Computed values

formula, symmetry, system, method, remark, result
Cs₃FH₂, Immm, under 1.5 GPa pressure, DFT (PBEsol), without LO-TO splitting, ω_max(Γ) 685 cm^-1
Mo2N, R-3m, at 8 GPa, DFT (PBEsol), without LO-TO splitting, ω_max(Γ) 659 cm^-1
BaCuLaO₄, I4mm, -, PBEsol+D3(BJ), doubtful: it includes the strain energy of another functional's geometry, formation enthalpy -2.32 eV atom⁻¹
As₂BaCu₄, Cmmm, "biaxial ε_∥ = +2.4%, (100) plane", DFT (PBEsol), doubtful, strain energy 9.067 meV atom⁻¹
Br₆Li₂Ru, R-3, -, r2SCAN meta-GGA, -, magnetic moment 0.22 μB per atom
Zn4SSeTe2, Cm, -1.5% uniaxial strain along [010], DFT-LDA, -, volume per atom 23.5 Å³/atom
AsRb, Cmcm, -, HSE06 hybrid DFT, -, density of states N(E) averaged over approximately E_F ± 0.2 eV 0.379 states/eV per atom; average v_F 4.856 10⁵ m/s
O₆SeTe, R-3, -, r2SCAN meta-GGA, without LO-TO splitting, ω_max(Γ) 794 cm^-1
As₃S₆Sc, R3m, in the ScAs₃Se₆ lattice, PET-OMAD-S+D3(BJ) (machine-learned potential), -, lowest zone-centre optic mode frequency (negative when imaginary) 14.18 cm^-1
Au₂Cs₄PSb, Amm2, -, DFT (PBEsol), -, lowest zone-centre optic mode frequency (negative when imaginary) 27.44 cm^-1
Nb5Pd, Cmmm, -, DFT-LDA, -, density of states N(E) averaged over approximately E_F ± 0.2 eV 0.880 states/eV per atom
Ag₄ScY, C2/m, "biaxial ε_∥ = +1%, (010) plane", SevenNet-0 (machine-learned potential), without LO-TO splitting, ω_max(Γ) 204 cm^-1
Rb2GaF5, P4/mmm, -, AK13, doubtful, hole effective mass m_h* harmonically averaged over directions 7.586 m_e
P₂W, C2/m, -1.5% [100] uniaxial strain, SG4, -, density of states N(E) averaged over approximately E_F ± 0.2 eV 0.265 states/eV per atom; strain energy 4.344 meV atom⁻¹; uniaxial stress σ (positive in tension) -6.519 GPa
AuO₈RbSSe, P1, -, mBEEF, -, hole effective mass m_h* harmonically averaged over directions 2.953 m_e
Al₂CuIr₂Pt, C2, -, AM05, -, density of states N(E) averaged over approximately E_F ± 0.2 eV 0.466 states/eV per atom